With r²SCAN, we obtain for CdZnS2 (space group Cm) a high-frequency dielectric constant ε∞ of 5.50, an ε_ion of 3.48, a refraction index of 2.35, a linear birefringence of 0.022, a sub-bandgap reflectance of 0.162 and an electronic dipole polarizability of 12.8 Å³ per formula unit.
With r²SCAN, we obtain for BaSrTi2O6 (space group I4mm) (remark: has imaginary modes) a high-frequency dielectric constant ε∞ of 5.50, a refraction index of 2.34, a linear birefringence of 0.104, a sub-bandgap reflectance of 0.162, an electronic dipole polarizability of 17.8 Å³ per formula unit and a highest polar LO phonon frequency of 751 1/cm. Experimentally, Ba0.5Sr0.5TiO3 (alloy, Pm-3m) has an electronic permittivity of 5.48 (298 K, square of refractive index, film deposited at 50% OMR, refractive index squared) and a refractive index of 2.37 (film, at 600 nm, 298 K).
With HSE, we obtain for BaAu2O4 (space group I4_1/a) a high-frequency dielectric constant ε∞ of 5.28, a refraction index of 2.30, a linear birefringence of 0.318, a sub-bandgap reflectance of 0.155 and an electronic dipole polarizability of 15.1 Å³ per formula unit.
With HSE, we obtain for Sr7ZrSi6O21 (space group R-3) a high-frequency dielectric constant ε∞ of 2.79, a refraction index of 1.67, a linear birefringence of 0.003, a sub-bandgap reflectance of 0.063 and an electronic dipole polarizability of 45.4 Å³ per formula unit.
With r2SCAN+U and HSE06, we obtain for CrV2MoO6 (space group R3) a high-frequency dielectric constant ε∞ of 6.43, an ε_ion of 7.56, a refraction index of 2.54, a linear birefringence of 0.169, a sub-bandgap reflectance of 0.189 and an electronic dipole polarizability of 16.1 Å³ per formula unit.
With HSE, we obtain for Y2VO5 (space group C2/c) a high-frequency dielectric constant ε∞ of 3.79, a refraction index of 1.95, a linear birefringence of 0.077, a sub-bandgap reflectance of 0.103 and an electronic dipole polarizability of 12.9 Å³ per formula unit.
With HSE, we obtain for NaSr4B3N6 (space group Im-3m) a high-frequency dielectric constant ε∞ of 3.70, a refraction index of 1.92, a linear birefringence of 0.000, a sub-bandgap reflectance of 0.100 and an electronic dipole polarizability of 24.2 Å³ per formula unit.
With HSE, we obtain for CuPdZr2F11 (space group C2/m) a high-frequency dielectric constant ε∞ of 4.16, a refraction index of 2.04, a linear birefringence of 1.124, a sub-bandgap reflectance of 0.117 and an electronic dipole polarizability of 27.0 Å³ per formula unit.
Calculations on Ho2O2Se (space group P-3m1) with HSE yield a high-frequency dielectric constant ε∞ of 4.93, a refraction index of 2.22, a linear birefringence of 0.008, a sub-bandgap reflectance of 0.144 and an electronic dipole polarizability of 11.4 Å³ per formula unit.
Calculations on Sb5O6(PO4) (space group P2_12_12_1) with r²SCAN yield a high-frequency dielectric constant ε∞ of 4.43, an ε_ion of 16.5, a refraction index of 2.10, a linear birefringence of 0.110, a sub-bandgap reflectance of 0.127 and an electronic dipole polarizability of 31.3 Å³ per formula unit.
Calculations on Cs2LiFe(CN)6 (space group Fm-3m) with r2SCAN and HSE06 (remark: has imaginary modes) yield a high-frequency dielectric constant ε∞ of 2.57, a refraction index of 1.60, a linear birefringence of 0.000, a sub-bandgap reflectance of 0.054, an electronic dipole polarizability of 24.0 Å³ per formula unit and a highest polar LO phonon frequency of 2173 1/cm.
With HSE, we obtain for Mg2ZnS3 (space group Cc) a high-frequency dielectric constant ε∞ of 4.14, a refraction index of 2.03, a linear birefringence of 0.011, a sub-bandgap reflectance of 0.116 and an electronic dipole polarizability of 15.8 Å³ per formula unit.
Calculations on BaPd2S4 (space group P2_1/m) with r²SCAN yield a high-frequency dielectric constant ε∞ of 8.98, an ε_ion of 5.42, a refraction index of 3.00, a linear birefringence of 0.426, a sub-bandgap reflectance of 0.250 and an electronic dipole polarizability of 27.3 Å³ per formula unit.
Calculations on FeAs2 (space group Pnnm) with HSE yield a high-frequency dielectric constant ε∞ of 16.7, a refraction index of 4.09, a linear birefringence of 0.071, a sub-bandgap reflectance of 0.368 and an electronic dipole polarizability of 9.02 Å³ per formula unit.
With HSE, we obtain for Ti2Ru3As2 (space group R3m) a high-frequency dielectric constant ε∞ of 22.1, a refraction index of 4.70, a linear birefringence of 0.066, a sub-bandgap reflectance of 0.422 and an electronic dipole polarizability of 22.0 Å³ per formula unit.
Calculations on pyrite-type MgSe2 (space group Pa-3) with HSE yield a high-frequency dielectric constant ε∞ of 6.15, a refraction index of 2.48, a linear birefringence of 0.000, a sub-bandgap reflectance of 0.181 and an electronic dipole polarizability of 10.2 Å³ per formula unit.
Calculations on ZnTiO3 (space group R-3c) with HSE yield a high-frequency dielectric constant ε∞ of 5.47, a refraction index of 2.34, a linear birefringence of 0.009, a sub-bandgap reflectance of 0.161 and an electronic dipole polarizability of 7.31 Å³ per formula unit.
With HSE, we obtain for barite-type lead sulphate a high-frequency dielectric constant ε∞ of 3.39, a refraction index of 1.84, a linear birefringence of 0.019, a sub-bandgap reflectance of 0.087 and an electronic dipole polarizability of 8.46 Å³ per formula unit. Measurements on PbSO4 (Pnma) find a refractive index of 1.88 (at 589 nm) and a size of the birefringence of 0.017 (anglesite, single crystal, at 589 nm, natural gem crystal).
With r2SCAN and r2SCAN+rVV10, we obtain for CuSbS3 (space group R-3) a high-frequency dielectric constant ε∞ of 11.8, an ε_ion of 3.88, a refraction index of 3.44, a linear birefringence of 1.193, a sub-bandgap reflectance of 0.302 and an electronic dipole polarizability of 19.3 Å³ per formula unit.
Calculations on Zr2Pd2InBi (space group I-42d) with r²SCAN yield a high-frequency dielectric constant ε∞ of 20.9, an ε_ion of 4.20, a refraction index of 4.57, a linear birefringence of 0.016, a sub-bandgap reflectance of 0.411 and an electronic dipole polarizability of 27.5 Å³ per formula unit.
Calculations on K2CuVS4 (space group Fddd) with r2SCAN and r2SCAN+rVV10 yield a high-frequency dielectric constant ε∞ of 4.85, an ε_ion of 2.78, a refraction index of 2.20, a linear birefringence of 0.479, a sub-bandgap reflectance of 0.141 and an electronic dipole polarizability of 25.7 Å³ per formula unit.
Calculations on CaAlH5 (calcium aluminum pentahydride) (space group P2_1/c) with r²SCAN yield a high-frequency dielectric constant ε∞ of 4.11, an ε_ion of 6.76, a refraction index of 2.03, a linear birefringence of 0.055, a sub-bandgap reflectance of 0.115 and an electronic dipole polarizability of 8.42 Å³ per formula unit.
Calculations on CdSb2 (space group Pna21) with HSE yield a high-frequency dielectric constant ε∞ of 11.0, a refraction index of 3.32, a linear birefringence of 0.147, a sub-bandgap reflectance of 0.288 and an electronic dipole polarizability of 19.5 Å³ per formula unit.
Calculations on BaTiV2O8 (space group P-3m1) with HSE yield a high-frequency dielectric constant ε∞ of 3.94, a refraction index of 1.98, a linear birefringence of 0.106, a sub-bandgap reflectance of 0.109 and an electronic dipole polarizability of 22.1 Å³ per formula unit.